Calculated properties

Task: estimate the HSE result for GdSnO [#12].
Answer: magnetic moment per atom 0.00 μ_B/atom

Q: What does PBE0 give for Sc<sub>2</sub>CrN<sub>3</sub> [#12] (remark: doubtful: the cell isn't fully relaxed)?
A: The magnetic moment per atom is 0.00 μ_B/atom.

Task: estimate the DFT-LDA result for VAg2 [Cmcm] (remark: not the ground state).
Answer: magnetic moment per atom 0.00 μ_B/atom

Q: What does mBEEF give for NbCo<sub>5</sub> [#189] (at the lattice parameters of MnCo<sub>5</sub>)?
A: The magnetic moment per atom is 1.01 μ_B/atom.

Q: What does GGA-PBEsol give for ScTiAu<sub>2</sub> [#123]?
A: The magnetic moment per atom is 0.15 μ_B/atom.

Task: estimate the TASK result for Heusler TiCo2Al [Fm-3m] (remark: doubtful).
Answer: magnetic moment per atom 0.25 μ_B/atom
Experimentally, it has a saturation moment per atom of 0.177 μB (L2_1).

Task: estimate the PBEsol+SOC result for Sc<sub>3</sub>CoIn<sub>2</sub> [#123] (+2.4% (110) biaxial strain, out-of-plane dimension fixed).
Answer: magnetic moment per atom 0.05 μ_B/atom

Task: estimate the r²SCAN result for MoRu [#221] (remark: doubtful).
Answer: magnetic moment per atom 0.61 μ_B/atom